trigonal Sr2Au3Al6 [P31m], La_Sr, 1 out of 6
functional: AM05
remark: doubtful: it includes the strain energy of another functional's geometry
substitution energy: -0.64 eV

trigonal Mo3VSe3Te5 [P3m1], Ga_Mo (site 2 of 3), 1 out of 9
functional: optB88-vdW
remark: doubtful: it includes the strain energy of another functional's geometry
substitution energy: 2.31 eV

monoclinic Ba4PbSeI2 [P2/m], S_I (site 1 of 2), 1 out of 8
functional: DFT-HSE06
substitution energy: -0.24 eV

Sr3AsSb [Pmmn], S substituting for As, 1 in 6
functional: DFT-PBEsol
substitution energy: -1.05 eV

rhombohedral BaSi2 [R-3m], As_Si (site 2 of 2), 1 out of 16
functional: DFT-PBEsol
substitution energy: -0.13 eV

hexagonal TiPdGe [P-62m], Ag_Ge (next to 6 Pd and 3 Ti), 1 out of 9
functional: DFT-HSE06
substitution energy: 2.42 eV

tetragonal Ca2Zn4InGa3 [P-4m2], Mg_In, 1 out of 4
functional: PET-MAD-S 1.6 (machine-learned potential)
substitution energy: 0.10 eV

triclinic In2AsSb [P1], Se_Sb (site 1 of 2), 1 out of 8
functional: DFT-PBEsol
remark: doubtful
substitution energy: -0.46 eV

tetragonal Nb5Se4 [I4/m], Li_Nb (7-fold site), 1 out of 15
functional: r²SCAN+D3(BJ)-ATM
substitution energy: -0.90 eV

Ag5In [P-62m], Ga substituting for In, 1 in 6
functional: r²SCAN+SOC
remark: doubtful: it includes the strain energy of another functional's geometry
substitution energy: 0.28 eV

KNaC2 [Pnma], Cs substituting for K, 1 in 8
functional: TM
remark: doubtful: it includes the strain energy of another functional's geometry
substitution energy: 0.31 eV

monoclinic Sr2ZrTiO6 [C2/m], Rb_Sr, 1 out of 6
functional: MACE-MPA-0 (machine-learned potential)
substitution energy: 4.03 eV

TaPO5 [P4/nmm], Ge substituting for P, 1 in 8
functional: DFT-PBEsol
substitution energy: 4.84 eV

orthorhombic Hf4AuZn3 [Pmm2], Zr_Hf (next to 2 Au, 6 Hf and 5 Zn), 1 out of 16
functional: MACE-MPA-0 (machine-learned potential)
substitution energy: -0.11 eV

mullite-type Bi2Al4O9, H_O (site 3 of 4), 1 out of 18
functional: DFT (LDA)
remark: doubtful: it includes the strain energy of another functional's geometry
substitution energy: 5.90 eV

cubic Co3GaC [Pm-3m], Ge_Ga, 1 out of 7
functional: DFT-PBEsol
substitution energy: 0.58 eV

In4Ga2P3As3 [Pm], Si substituting for Ga (next to 1 As and 3 P), 1 in 4
functional: DFT-r2SCAN
substitution energy: 1.46 eV

bcc Fe [Im-3m], Sb substituting for Fe, 1 in 32
functional: DFT-PBEsol
substitution energy: 0.42 eV

monoclinic In3SbTe2 [C2/m], P_Te, 1 out of 10
functional: DFT-r2SCAN
remark: doubtful: it includes the strain energy of another functional's geometry
substitution energy: 0.79 eV

Cu3In [C2/m], Al substituting for In, 1 in 8
functional: DFT-r2SCAN
substitution energy: -0.75 eV

monoclinic Cu2GeTe3 [Cm], Nb_Ge, 1 out of 5
functional: DFT-r2SCAN
substitution energy: 0.05 eV

tetragonal Mo4GaSe8 [I-4m2], Te_Se (3-fold site), 1 out of 16
functional: SevenNet-l3i5 (machine-learned potential)
substitution energy: 0.76 eV

monoclinic Cd7SSe2Te4 [Cm], Hg_Cd (site 4 of 7), 1 out of 14
functional: PET-OMat-S (machine-learned potential)
substitution energy: 0.87 eV

triclinic Au5In6Sb4 [P1], Pb_In (site 5 of 6), 1 out of 12
functional: DFT-r2SCAN
substitution energy: 0.33 eV

triclinic Ba3Cu4Sb4 [P-1], Ni_Cu (3-fold site), 1 out of 12
functional: DFT-HSE06
remark: doubtful
substitution energy: 0.08 eV

triclinic Sb6Se2Te7 [P1], Bi_Sb (site 6 of 6), 1 out of 12
functional: MS0
remark: doubtful: it includes the strain energy of another functional's geometry
substitution energy: -0.20 eV

monoclinic Ba2BiNbO6 [C2/m], Zn_Bi, 1 out of 4
functional: DFT-r2SCAN
substitution energy: -0.05 eV

triclinic Sc2Te3 [P-1], Y_Sc (site 2 of 5), 1 out of 16
functional: r²SCAN+SOC
remark: doubtful: it includes the strain energy of another functional's geometry
substitution energy: -0.50 eV

body-centered cubic V, Bi_V, 1 out of 32
functional: MS-B86bl
remark: doubtful: it includes the strain energy of another functional's geometry
substitution energy: 0.31 eV

Ta2W3 [P4/mmm], V substituting for W (site 3 of 4), 1 in 24
functional: OFR2
remark: doubtful: it includes the strain energy of another functional's geometry
substitution energy: 0.10 eV

monoclinic SnGe2Te3 [Cm], C_Ge (site 4 of 4), 1 out of 12
functional: DFT-HSE06
remark: doubtful: it includes the strain energy of another functional's geometry
substitution energy: 4.44 eV

rhombohedral SrB2PtO6 [R-3], In_B, 1 out of 8
functional: DFT-r2SCAN
substitution energy: 4.00 eV